Within PBEsol+DMFT, Cr4AuGeC2 (space group #187) is found to have a maximum dynamically screened moment of a d shell in the paramagnetic state of 0.474 μB, a largest equal-time local magnetic moment of any d shell of 2.005 μB and a mass enhancement factor of 1.374.

Within PBEsol+DMFT, the (001) face of Cd2CuP2O8 (space group #2) (13.0 Å film) is found to have a maximum dynamically screened moment of a d shell in the paramagnetic state of 0.860 μB and a largest equal-time local magnetic moment of any d shell of 0.938 μB.